Calculated properties

HSE06 on r2SCAN+rVV10 geometries gives a freestanding ZrO2 membrane with (110) faces and 4 cation layers, derived from the tetragonal P42/nmc polymorph (indexed on a 3.6 × 3.6 × 5.2 Å cell, with 2 H2O taken up on each face per 26 Å² cell) (remark: this method missed its lab check; sensitive to the arrangement of H; the k-mesh can miss a band edge) an ionisation potential from the bulk valence band maximum averaged over the two faces of 6.69 eV.

LAK on r2SCAN geometries gives an In atom (neighbours O at 2.08, 2.16, 2.21, 2.21, 2.26 and 2.32 Å; nearest metal Ga at 3.14 Å; 4.16 Å from the defect) at an O vacancy (charge +1; the missing O was bonded to 2 In and 1 Ga; nearest metals In at 2.1 Å, In at 2.3 Å, Ga at 3.3 Å, In at 3.4 Å and In at 3.6 Å) in a-In-Ga-O (cation ratio In:Ga = 1:1) (remark: not checked against measurements; a learned potential made the glass; it may ionize in a larger cell; the isotropic part lacks core polarization; this form is never the stable one in HSE06) an isotropic hyperfine constant A_iso of ¹¹⁵In of 137 MHz, a ¹¹⁵In hyperfine coupling tensor principal component (smallest in magnitude) of 135 MHz, a principal value of A(¹¹⁵In) with the second-largest magnitude of 136 MHz and a principal value of A(¹¹⁵In) with the largest magnitude of 139 MHz.

DFT-LDA predicts that Mg-doped polar orthorhombic HfO2 (Pca2₁) with Mg on 3.12% of cation sites and charge-compensating vacancies on 1.56% of O sites ((111) film at -2% biaxial strain, one quasi-random Hf31MgO63 cell) (remark: not checked against measurements) has a mean static dielectric constant at fixed strain of 20.1, an ε⊥ (static, normal to the film plane, fixed strain) of 21.5, a mean optical dielectric constant of 5.09, an εaa(0) at fixed strain, a being the long axis of 17.9, an ε22^S (static) of 21.5 and a static dielectric tensor component ε33 at fixed strain, with 3 along the polar axis c of 21.0.

HISS predicts that hydrogen-occupied oxygen vacancy (one H) in a-In-Ga-Zn-O, metal atomic ratio In:Ga:Zn = 2:1:3 (Fermi level at the conduction band minimum, against ½O2 and ½H2) (remark: a learned potential made the glass; not checked against measurements) has a formation energy spread (1σ) over sites at charge +1 of 0.42 eV.

ωB97M-V//ωB97X-D3(BJ) predicts that MoO2I2 + SiH2Cl2 → MoH(O)2I + SiHCl2I (gas-phase ligand exchange) has an Eckart-barrier tunneling enhancement factor at the highest saddle point at 100 °C of 1, an Eckart-barrier tunneling enhancement factor at the highest saddle point at 200 °C of 1, an Eckart-barrier tunneling enhancement factor at the highest saddle point at 300 °C of 1 and an Eckart-barrier tunneling enhancement factor at the highest saddle point at 400 °C of 1.

r2SCAN + harmonic transition-state theory gives O diffusing interstitially in Ti5Si3 (pentatitanium trisilicide) in P6_3/mcm, #193 (in the fastest direction, along [001], under 1 bar each of H2O and H2, as if the solution stayed dilute and no compound formed) (remark: not checked against measurements; beyond the dilute limit, so only a formal value) a log10 permeability in atoms/(m·s) at 100 °C of 30.7, a log10 permeability in atoms/(m·s) at 400 °C of 25.8 and a log10 permeability in atoms/(m·s) at 800 °C of 23.6.

r2SCAN meta-GGA gives C on O's site next to a vacancy of O in beta-Ga2O3 in C2/m (in its lowest form at each charge) (remark: its two charges lie on unlike sites or axes; not checked against measurements) a transition level (+2/0) above Ev of 1.87 eV, a pressure dependence of the (+2/0) level above EV, d(ET − EV)/dP of 9 meV/GPa and a pressure derivative of the (+2/0) level depth below the conduction-band minimum of 36 meV/GPa.

ωB97M-V//ωB97X-D3(BJ) predicts that the gas-phase dissociation SiOF(OH)⁺ → SiOF + OH⁺ (remark: not checked against measurements) has a dissociation energy D_0 of 7.39 eV.

LC-ωPBE-D3(BJ)/SMD//B3LYP-D4 gives Ge-Ge bond oxidation by HO2⁻ in water (Ge cluster model GeH2F-GeH3) (3 further explicit waters, etchant at 1 mol/L, multistep oxidation) (remark: this method missed its lab check; ωB97M-V's barriers for Ge and SiGe are far above those from measured etch rates) a Gibbs free energy barrier at 25 °C (largest rise from the reactants or any preceding minimum) of 116.6 kJ mol⁻¹ and a log10 of the Eyring rate constant per bond (s⁻¹) at 25 °C and 1 M etchant of -7.6.

r2SCAN-D4//ωB97X-D3(BJ) gives the gas-phase reaction Hf(CH3)2Cp2 + B(OH)(OSiH3)2 → Hf(OB(OSiH3)2)(CH3)2Cp + CpH (second reactant: a molecular model of boron's hydroxyl; surface modeled: silica) (remark: not checked against measurements; part of the path wasn't followed, so the barrier may be higher) an activation enthalpy at 298 K relative to the separated reactants on the singlet surface of 63.5 kJ mol⁻¹.

harmonic transition-state theory on rev-vdW-DF2 predicts that *CHNH → *HCN + *H over Rh(111) (remark: this method missed its lab check on barriers) has a log10(kf/s⁻¹) at 200 °C of 3.0, a log10(kf/s⁻¹) at 300 °C of 4.9, a log10(kf/s⁻¹) at 400 °C of 6.2 and a log10 of the reverse rate constant in s⁻¹ at 300 °C, per site at unit coverages of 5.0.

LC-ωPBE-D3(BJ)/SMD//B3LYP-D4 gives the hydrolytic cleavage of the Si–N bond of Si(NH2)2-NH in the cyclic silicon nitride cluster Si(NH2)2NH(SiH2NH) by aqueous acid (H3O⁺) (3 further explicit waters, etchant at 1 mol/L, an alternative to the lowest path found, associative path) (remark: this method missed its lab check; ωB97M-V's Si-N barriers are far below those from measured etch rates) a Gibbs free energy barrier at 25 °C (largest rise from the reactants or any preceding minimum) of 17.2 kJ mol⁻¹.